Compound  Case  Functional  Result
gaseous Sr(OH)  name: hydroxostrontium  ωB97X-D3(BJ)  stockholder (Hirshfeld) charge on Sr 0.45 e; Hirshfeld charge on the OH ligand -0.45 e; Hirshfeld spin population on the Sr atom 0.99; Hirshfeld spin population of the OH ligand 0.01
gaseous Sr(O2CH)2⁺  doublet, rearranged, cation of: bis(formato)strontium  ωB97X-D3(BJ)  stockholder (Hirshfeld) charge on Sr 1.16 e; Hirshfeld spin population on the Sr atom 0.00
gaseous SrMe⁺  singlet, cation of: methylstrontium  ωB97X-D3(BJ)  stockholder (Hirshfeld) charge on Sr 1.33 e; sum of Hirshfeld atomic charges over the CH3 ligand -0.33 e
gaseous SrCl⁺  singlet, cation of: strontium monochloride  ωB97X-D3(BJ)  stockholder (Hirshfeld) charge on Sr 1.35 e; stockholder (Hirshfeld) charge on Cl -0.35 e
gaseous SrH2⁻  doublet, anion of: strontium dihydride  ωB97X-D3(BJ)  stockholder (Hirshfeld) charge on Sr -0.21 e; Hirshfeld partial charge on each hydrogen atom -0.40 e; Hirshfeld spin population on the Sr atom 0.95; Hirshfeld ρ$_{s}$ per H atom 0.02
gaseous SrH  name: strontium monohydride  ωB97X-D3(BJ)  stockholder (Hirshfeld) charge on Sr 0.36 e; stockholder (Hirshfeld) charge on H -0.36 e; Hirshfeld spin population on the Sr atom 0.94; Hirshfeld spin population on the H atom 0.06
gaseous Sr(C5Me5)2  name: bis(pentamethylcyclopentadienyl)strontium  ωB97X-D3(BJ)  stockholder (Hirshfeld) charge on Sr 0.64 e; Hirshfeld charge on each pentamethylcyclopentadienyl ligand -0.32 e